DFT results

With hybrid DFT (HSE06), we obtain for VMoP2 (space group P-6m2) (remark: doubtful: it includes the strain energy of another functional's geometry) a total energy with respect to the P63/mmc-ordered phase of 38.90 meV per atom.